r2SCAN+rVV10 on r2SCAN geometries gives one impact of a neutral 25 eV Ar atom on mixed H/F-terminated Si(111) obtained by exchanging 5.2 H per nm² for F on the fully H-capped top Si atoms (incident along the normal, on a line that passes 1.28 Å from F 1.6 Å above the top and 1.25 Å from Si 0.1 Å below the top, slab at 0 K, at the moment of the greatest force on the projectile) (remark: not checked against measurements; one trajectory, not a mean) a potential energy (relative to the slab at rest and the projectile far away) of 4.47 eV.
r2SCAN+rVV10 on r2SCAN geometries predicts that one impact of a neutral 50 eV Ar atom on free sheet of graphene (incident at 75° from the normal, on a line that passes 1.77 Å from C at the top and 1.39 Å from C at the top, slab at 0 K, at the moment of the greatest force on the projectile) (remark: not checked against measurements; one trajectory, not a mean) has a potential energy (relative to the slab at rest and the projectile far away) of 3.00 eV.
DFT-r2SCAN predicts that one impact of a neutral 50 eV Ar atom on bare TiN(100) (incident at 55° from the normal, on a line that passes 1.00 Å from N at the top and 0.68 Å from Ti 0.2 Å below the top, slab at 0 K, at the moment of the greatest force on the projectile) (remark: not checked against measurements; one trajectory, not a mean) has a potential energy (relative to the slab at rest and the projectile far away) of 18.27 eV.
RPBE on r2SCAN geometries predicts that one impact of a neutral 35 eV Ar atom on bare amorphous Al2O3 (incident along the normal, on a line that passes 0.79 Å from O 0.6 Å below the top and 0.88 Å from Al 1.2 Å below the top, slab at 0 K, at the moment of the greatest force on the projectile) (remark: not checked against measurements; one trajectory, not a mean; a learned potential made the glass) has a potential energy (relative to the slab at rest and the projectile far away) of 18.54 eV.
RPBE on r2SCAN geometries gives one impact of a neutral 5 eV F atom on amorphous SiO₂ slab bearing 1.4 free OH groups per square nanometer (incident along the normal, on a line that passes 0.34 Å from O 0.6 Å below the top and 1.46 Å from Si 1.2 Å below the top, slab at 0 K, at the moment of the greatest force on the projectile) (remark: not checked against measurements; one trajectory, not a mean; a learned potential made the glass) a potential energy (relative to the slab at rest and the projectile far away) of 2.33 eV.
r2SCAN+rVV10 on r2SCAN geometries predicts that one impact of a neutral 15 eV Ar atom on Mo(110), with half a layer of O in threefold hollows (2×1) (incident along the normal, aimed at a point 0.1 Å from the highest Mo atom, on a line that passes 1.77 Å from O 1.1 Å above the top and 1.78 Å from O 1.1 Å above the top, slab at 0 K, at the moment of the greatest force on the projectile) (remark: not checked against measurements; one trajectory, not a mean) has a potential energy (relative to the slab at rest and the projectile far away) of 10.25 eV.
RPBE on r2SCAN geometries predicts that one impact of a neutral 15 eV Ar atom on bare (0001) surface of β-Si₃N₄ in a reconstructed form (incident along the normal, on a line that passes 1.78 Å from N 0.8 Å below the top and 0.46 Å from Si 1.9 Å below the top, slab at 0 K, at the moment of the greatest force on the projectile) (remark: not checked against measurements; one trajectory, not a mean) has a potential energy (relative to the slab at rest and the projectile far away) of 10.00 eV.